First-principles data

the monoclinic lanthanum yttrium oxide (010) surface (C2/m) (3.8 Å thin film) was studied in DFT-PBE (remark: doubtful: it includes the strain energy of another functional's geometry), where its γ_surf equals 0.9 J/m2.
Within EAM (force field), the (100) surface of Al2Cu (C2/m) (6.7 Å film) is found to have a γ_surf of 1.3 J/m2.
the hexagonal mercury sulfide (10-10) surface (P63mc) (7.4 Å thin film) was studied in r2SCAN+D3(BJ) (remark: doubtful: it includes the strain energy of another functional's geometry), where its γ_surf equals 0.4 J/m2.
the tetragonal PdAu (110) surface (P4/nmm) (8.1 Å thin film) was studied in SevenNet-l3i5 (machine-learned potential), where its γ_surf equals 1.1 J/m2.